Task: estimate the DFT-r2SCAN result for O4PtTi (I41md, tetragonal).
Answer: static dielectric constant 36

Q: What does DFT-r2SCAN give for Cu4TiTe4 (I-42m)?
A: The static dielectric constant is 13.

Q: What does DFT-r2SCAN give for lithium tetrachloroaluminate (LiAlCl4) (P21/c, monoclinic)?
A: The static dielectric constant is 5.

Q: What does DFT-r2SCAN give for BiO6SbSn (P-31c, trigonal)?
A: The static dielectric constant is 24.

Task: estimate the PBEsol+U result for LaVO3 (P21/c).
Answer: static dielectric constant 25

Task: estimate the r2SCAN and HSE06 result for Ba2CuO8P2 (C2/m, monoclinic).
Answer: static dielectric constant 6

Q: What does r2SCAN+U and HSE06 give for cobalt orthosilicate (Co2SiO4) (Pnma, orthorhombic)?
A: The static dielectric constant is 8.

Task: estimate the r2SCAN and r2SCAN+rVV10 result for Ba3S2Te (P-3m1, trigonal).
Answer: static dielectric constant 12

Task: estimate the r2SCAN and r2SCAN+rVV10 result for BaP (P-62m, hexagonal).
Answer: static dielectric constant 14

Task: estimate the r2SCAN+U and HSE06 result for AgF5Fe (C2/c, monoclinic).
Answer: static dielectric constant 7

Q: What does r2SCAN and r2SCAN+rVV10 give for Ag2S3 (Fdd2) (remark: has imaginary modes)?
A: The static dielectric constant is 10.

Task: estimate the DFT-r2SCAN result for Ga2O4Sn (Ama2, orthorhombic).
Answer: static dielectric constant 15

Task: estimate the DFT-r2SCAN result for ZrGeO4 (I41/a).
Answer: static dielectric constant 17

Q: What does r2SCAN and r2SCAN+rVV10 give for CaSb2F12 (P-1)?
A: The static dielectric constant is 5.

Q: What does r2SCAN and r2SCAN+rVV10 give for Ag2CdS4Sn (I-42m, tetragonal)?
A: The static dielectric constant is 10.

Task: estimate the r2SCAN and r2SCAN+rVV10 result for B2O16PdS4 (P-1, triclinic).
Answer: static dielectric constant 5

Task: estimate the r2SCAN+U and HSE06 result for BaCrP2O7 (P-1).
Answer: static dielectric constant 9

Q: What does r2SCAN and r2SCAN+rVV10 give for kermesite (antimony oxysulfide) (P-1, triclinic)?
A: The static dielectric constant is 28.

Q: What does r2SCAN and r2SCAN+rVV10 give for CuRbSe4Sm2 (Cmcm, orthorhombic)?
A: The static dielectric constant is 15.

Q: What does r2SCAN+rVV10 and HSE06 give for MnS6F2 (C2/m)?
A: The static dielectric constant is 7.

Task: estimate the r2SCAN and r2SCAN+rVV10 result for pertechnetyl fluoride (TcO3F) (P21/c, monoclinic).
Answer: static dielectric constant 7

Task: estimate the r2SCAN+U+rVV10 and HSE06 result for molybdenum tetrafluoride (MoF4) (P1, triclinic).
Answer: static dielectric constant 6

Q: What does r2SCAN and r2SCAN+rVV10 give for Ba5OP2S (Cmc21, orthorhombic)?
A: The static dielectric constant is 23.

Q: What does r2SCAN and r2SCAN+rVV10 give for BN (Fmm2)?
A: The static dielectric constant is 5.
Experimentally, BN (cubic) has a static permittivity of 7.1 (polycrystal, 298 K, hot-pressed compact of crystallites, infrared reflectivity oscillator analysis).

Q: What does r2SCAN and r2SCAN+rVV10 give for Ba5Te4Se (Immm)?
A: The static dielectric constant is 12.

Task: estimate the DFT-r2SCAN result for Al2Ca4MgO14Si3 (P1, triclinic).
Answer: static dielectric constant 10

Task: estimate the DFT-r2SCAN result for yttrium disulfide (YS2) (P21/c, monoclinic).
Answer: static dielectric constant 21

Q: What does r2SCAN and r2SCAN+rVV10 give for Ba3S5Ti (I4/mcm, tetragonal)?
A: The static dielectric constant is 16.

Task: estimate the r2SCAN and r2SCAN+rVV10 result for β-vanadium pentoxide.
Answer: static dielectric constant 29
Measurements on V2O5 (Pmmn) find a static permittivity of 13.84.

Q: What does r2SCAN and r2SCAN+rVV10 give for As2Pd3S8 (P-3m1, trigonal)?
A: The static dielectric constant is 8.

Q: What does r2SCAN and HSE06 give for CaCu2O6Sr3 (Cm, monoclinic)?
A: The static dielectric constant is 12.

Task: estimate the r2SCAN+U and HSE06 result for FeGa2O12P3 (C2, monoclinic).
Answer: static dielectric constant 6